Relaxed structures from a DFT study of the aqueous cleavage of the Hf-N bond of Hf(NH2)3-NHHf(NH2)3 (a cluster model of a nitrogen-rich nitride of Hf) by HF2⁻; 3 further explicit waters

They can include metastable forms and fragments. Learned potentials proposed many of the starting structures.

The reactants' complex (2 F, 20 H, 2 Hf, 7 N and 3 O atoms, charge -1, singlet), relaxed in B3LYP-D4 in a continuum of water:
34
pbc="F F F"
N 2.08 1.465 -0.597
Hf 0.068 0.887 -1.741
N 1.682 0.083 -3.305
N 0.746 -1.311 -0.785
N -0.889 1.465 0.238
Hf -1.298 0.119 2.052
N -3.004 -0.618 0.65
N -0.833 -1.825 2.644
N 0.809 0.9 2.657
F -1.935 -2.428 -1.096
F 2.617 -0.552 1.238
O -1.497 -0.198 -2.434
O -2.312 0.92 3.378
O -0.099 2.492 -2.707
H 2.375 0.734 0.085
H 1.974 2.336 -0.07
H 2.082 0.843 -3.861
H 2.47 -0.422 -2.89
H -0.121 -1.83 -0.588
H 1.317 -1.215 0.071
H -1.806 1.827 -0.052
H -3.462 0.113 0.099
H -2.638 -1.332 -0.023
H -1.104 -2.285 3.514
H -0.287 -2.492 2.095
H 1.549 0.355 2.151
H 0.978 1.893 2.474
H 2.868 1.621 -1.23
H -1.687 -1.072 -2.001
H -3.742 -1.072 1.194
H 1.249 -0.564 -3.971
H 1.283 -1.902 -1.422
H 0.967 0.761 3.658
H -0.396 2.299 0.575

The products' complex (2 F, 20 H, 2 Hf, 7 N and 3 O atoms, charge -1, singlet), relaxed in B3LYP-D4 in a continuum of water:
34
pbc="F F F"
N -2.457 -3.026 -1.063
Hf -1.082 -1.811 -0.005
N -0.272 -3.676 1.301
N -0.049 -0.728 1.88
N -2.898 -2.035 1.755
Hf 1.889 2.169 -0.288
N 1.221 0.708 -2.103
N 1.421 3.912 -2.158
N 2.299 3.944 0.807
F -0.18 2.265 -0.147
F 3.677 2.042 -1.293
O 2.196 0.862 1.043
O 0.437 -1.92 -1.122
O -1.834 0.07 -0.382
H -3.402 -3.279 -0.771
H -2.278 -3.489 -1.955
H -0.786 -3.865 2.166
H 0.709 -3.563 1.569
H 0.282 -1.338 2.631
H 0.773 -0.156 1.576
H -0.704 -0.075 2.319
H 1.968 0.57 -2.787
H 0.42 1.078 -2.621
H 2.213 4.546 -2.287
H 0.942 -0.237 -1.762
H -3.152 -3.005 1.959
H 2.244 4.9 0.451
H -0.32 -4.535 0.746
H -1.267 0.863 -0.314
H -2.683 -1.601 2.656
H -3.753 -1.582 1.421
H 2.58 3.998 1.786
H 1.233 3.495 -3.073
H 0.613 4.499 -1.938

An intermediate (2 F, 20 H, 2 Hf, 7 N and 3 O atoms, charge -1, singlet), relaxed in B3LYP-D4 in a continuum of water:
34
pbc="F F F"
N -1.528 0.477 -1.873
Hf -1.588 -1.245 -0.042
N -1.812 0.716 1.213
N -3.918 -0.785 -0.283
N 0.633 -0.931 -0.073
Hf 1.952 0.341 1.345
N 3.67 -0.213 -0.445
N 2.862 -1.337 2.258
N 1.347 1.975 -0.325
F 3.36 1.781 1.749
F -1.308 2.889 -0.465
O -1.744 -2.573 -1.61
O 0.661 0.76 2.658
O -1.743 -2.41 1.419
H -1.465 1.436 -1.479
H -0.723 0.355 -2.492
H -2.655 0.764 1.789
H -1.76 1.585 0.647
H -4.126 0.106 -0.744
H -4.397 -0.757 0.622
H 0.892 -0.679 -1.032
H 4.617 -0.103 -0.072
H 3.602 -1.18 -0.772
H 3.618 -1.906 1.876
H 2.588 -1.751 3.15
H 1.935 2.802 -0.202
H 0.361 2.31 -0.319
H -2.35 0.455 -2.482
H -1.781 -2.274 -2.529
H 3.627 0.374 -1.282
H -0.991 0.75 1.855
H -4.387 -1.51 -0.834
H 1.526 1.648 -1.279
H 1.026 -1.87 0.056

An intermediate (2 F, 20 H, 2 Hf, 7 N and 3 O atoms, charge -1, singlet), relaxed in B3LYP-D4 in a continuum of water:
34
pbc="F F F"
N -1.193 1.524 -1.807
Hf -1.425 -0.95 -1.551
N -1.44 -0.952 -3.964
N 0.924 -0.521 -2.247
N -1.073 -0.26 0.589
Hf 1.011 0.148 1.487
N -0.526 0.976 3.322
N 2.387 1.873 2.497
N 0.675 -2.247 1.329
F 0.409 1.979 0.623
F 1.806 -0.685 3.212
O -0.928 -2.778 -1.211
O 2.377 -0.112 0.192
O -3.348 -0.903 -1.587
H -0.577 1.843 -1.045
H -2.082 2.015 -1.692
H -2.265 -1.437 -4.326
H -0.625 -1.401 -4.392
H 1.314 -1.338 -2.722
H 1.508 -0.362 -1.398
H -1.605 0.601 0.734
H -0.038 1.33 4.148
H -1.16 1.719 3.016
H 2.601 2.615 1.827
H 1.957 2.326 3.306
H 0.212 -2.53 0.447
H 1.574 -2.729 1.383
H -0.79 1.86 -2.684
H 3.278 1.491 2.821
H -1.121 0.211 3.651
H -1.477 -0.003 -4.347
H 1.083 0.273 -2.872
H 0.107 -2.615 2.096
H -1.552 -0.962 1.162

An intermediate (2 F, 20 H, 2 Hf, 7 N and 3 O atoms, charge -1, singlet), relaxed in B3LYP-D4 in a continuum of water:
34
pbc="F F F"
N -1.733 -0.764 -0.895
Hf -1.674 1.422 0.327
N -4.007 1.217 -0.302
N -1.849 -0.008 1.916
N 0.584 1.535 0.507
Hf 2.136 0.093 -0.412
N 1.14 -1.613 -1.256
N 1.216 -0.965 1.564
N 3.684 -1.679 0.325
F 3.821 0.231 -1.604
F 3.34 1.064 0.98
O -1.395 2.093 -1.669
O 1.411 1.152 -2.061
O -2.097 3.009 1.274
H 3.286 -2.578 0.604
H -2.11 -0.703 -1.843
H -4.608 1.141 0.524
H -4.228 0.412 -0.894
H -1.991 -1.015 1.846
H -1.987 0.244 2.896
H 0.794 1.613 1.506
H -2.262 -1.499 -0.422
H 1.001 -1.688 -2.265
H 1.202 -1.986 1.515
H 0.244 -0.664 1.739
H 4.321 -1.865 -0.452
H 4.262 -1.354 1.104
H -0.755 -1.107 -0.99
H -1.695 1.577 -2.427
H 1.182 -2.563 -0.885
H -4.323 2.046 -0.812
H 0.496 1.48 -1.965
H 1.752 -0.724 2.401
H 0.842 2.45 0.125

An intermediate (2 F, 20 H, 2 Hf, 7 N and 3 O atoms, charge -1, singlet), relaxed in B3LYP-D4 in a continuum of water:
34
pbc="F F F"
N 3.076 0.489 1.226
Hf 1.316 -1.204 1.283
N 2.296 -2.048 2.989
N 0.49 0.369 3.088
N 0.343 0.423 -0.057
Hf -1.511 -0.063 -1.343
N 0.427 -1.099 -2.356
N -3.834 0.52 -1.783
N -1.08 2.317 -2.073
F -1.809 -0.12 -3.408
F -2.263 0.94 0.337
O -0.52 -2.129 1.495
O -2.049 -1.797 -0.777
O 2.149 -2.16 -0.133
H 3.279 0.811 0.277
H 3.95 0.108 1.598
H 3.022 -2.765 2.957
H -1.116 -2.067 0.705
H -0.371 0.848 2.812
H 1.142 1.101 3.382
H 0.057 1.231 0.5
H 0.125 -1.823 -3.009
H 0.976 -0.432 -2.905
H -3.933 1.49 -2.091
H -4.243 -0.059 -2.519
H -1.831 2.703 -2.65
H -0.947 2.965 -1.293
H 2.873 1.328 1.775
H -4.417 0.419 -0.95
H 1.068 -1.532 -1.668
H 2.216 -1.747 3.962
H 0.261 -0.162 3.932
H -0.231 2.372 -2.642
H 1.09 0.773 -0.663

An intermediate (2 F, 20 H, 2 Hf, 7 N and 3 O atoms, charge -1, singlet), relaxed in B3LYP-D4 in a continuum of water:
34
pbc="F F F"
N -0.931 -1.837 -1.107
Hf 0.483 -1.377 0.915
N -1.819 -1.905 1.787
N 0.581 -3.758 0.768
N -0.429 0.714 0.769
Hf 0.683 2.59 0.164
N -1.382 3.161 -0.784
N 2.742 1.544 0.404
N 0.766 1.171 -1.883
F -2.085 0.671 -1.758
F 1.491 4.003 -1.059
O 1.146 -1.314 2.707
O 0.619 3.47 1.814
O 2.014 -1.095 -0.225
H -1.421 -0.974 -1.411
H -0.346 -2.133 -1.892
H -2.005 -2.899 1.946
H -2.575 -1.569 1.184
H 1.474 -4.093 1.142
H 0.527 -4.103 -0.194
H -1.178 0.614 0.069
H -1.779 2.3 -1.222
H -2.063 3.498 -0.099
H 2.599 0.522 0.19
H 3.448 1.902 -0.245
H -0.204 0.931 -2.131
H 1.236 0.295 -1.61
H -1.644 -2.561 -0.996
H 3.143 1.615 1.342
H -1.317 3.881 -1.508
H -1.95 -1.446 2.692
H -0.149 -4.249 1.291
H 1.232 1.537 -2.714
H -0.906 0.898 1.656

An intermediate (2 F, 20 H, 2 Hf, 7 N and 3 O atoms, charge -1, singlet), relaxed in B3LYP-D4 in a continuum of water:
34
pbc="F F F"
N -3.549 -0.402 0.844
Hf -2.094 0.042 -0.638
N -2.624 2.418 0.099
N -0.369 1.241 -1.836
N -0.446 0.354 1.002
Hf 1.233 -1.019 1.491
N 2.556 0.663 0.18
N 1.113 -1.979 -0.618
N 3.355 -2.106 1.381
F 2.031 -0.099 -2.459
F 2.016 0.006 3.057
O -3.289 0.599 -2.262
O 0.304 -2.39 2.359
O -1.656 -1.712 -1.194
H 3.917 -1.921 2.217
H -4.039 0.267 1.438
H -2.157 3.142 -0.452
H -3.627 2.604 0.021
H -0.051 2.078 -1.339
H -0.747 1.575 -2.725
H -0.075 1.303 0.894
H 2.233 1.619 0.35
H 2.466 0.487 -0.839
H 1.494 -2.924 -0.691
H 0.097 -2.026 -0.86
H 3.257 -3.123 1.319
H 3.928 -1.824 0.58
H -3.839 -1.337 1.132
H -3.628 1.5 -2.343
H 3.555 0.664 0.401
H -2.377 2.599 1.075
H 0.49 0.702 -2.068
H 1.548 -1.397 -1.362
H -1.026 0.395 1.846

The products' complex (2 F, 20 H, 2 Hf, 7 N and 3 O atoms, charge -1, singlet), relaxed in B3LYP-D4 in a continuum of water:
34
pbc="F F F"
N -2.884 -0.66 2.957
Hf -1.384 0.465 1.971
N -0.281 -1.545 1.297
N 0.835 1.213 1.397
N -0.118 -0.047 4.108
Hf 1.337 -0.483 -2.301
N -1.072 -0.675 -2.041
N 0.623 0.774 -4.459
N 3.272 -0.015 -3.05
F 0.916 1.38 -1.502
F 0.963 -2.102 -3.513
O 1.8 -1.376 -0.701
O -2.162 0.713 0.273
O -1.582 2.331 2.879
H -2.842 -1.018 3.912
H -3.752 -0.999 2.541
H 0.136 -2.056 2.079
H 0.466 -1.453 0.574
H 1.04 2.124 1.814
H 1.591 0.586 1.682
H 0.916 1.322 0.375
H -1.585 -0.332 -2.857
H -1.455 -0.173 -1.214
H 1.068 0.376 -5.29
H -1.337 -1.658 -1.941
H 0.062 -1.043 4.257
H 3.479 0.474 -3.923
H -0.984 -2.175 0.904
H -1.863 3.086 2.346
H 0.788 0.422 4.185
H -0.667 0.265 4.914
H 4.163 -0.238 -2.606
H -0.384 0.758 -4.638
H 0.894 1.76 -4.429

The reactants' complex (2 F, 20 H, 2 Hf, 7 N and 3 O atoms, charge -1, singlet), relaxed in B3LYP-D4 in a continuum of water:
34
pbc="F F F"
N -1.779 2.602 0.013
Hf -1.51 0.34 -0.668
N -2.109 1.212 -2.801
N 0.59 1.512 -1.345
N -0.785 0.191 1.483
Hf 0.563 -1.587 1.83
N 2.166 -2.763 0.573
N -0.911 -3.064 1.63
N 2.167 0.076 1.143
F 2.2 -0.937 -1.552
F 0.813 2.63 1.26
O -0.405 -1.298 -1.167
O 0.999 -1.692 3.626
O -3.246 -0.343 -0.473
H -1.894 3.292 -0.734
H -0.907 2.839 0.523
H -3.044 1.629 -2.777
H -2.159 0.45 -3.485
H 0.893 2.029 -0.504
H 1.313 0.816 -1.574
H -1.599 0.163 2.102
H 2.287 -2.242 -0.319
H 3.086 -2.818 1.019
H -1.243 -3.695 2.36
H -0.286 1.067 1.698
H -1.408 -3.298 0.769
H 3.05 0.005 1.652
H -2.559 2.743 0.66
H 0.561 -1.198 -1.367
H 1.891 -3.721 0.347
H -1.484 1.917 -3.201
H 0.552 2.183 -2.115
H 2.375 -0.084 0.145
H 1.82 1.045 1.249
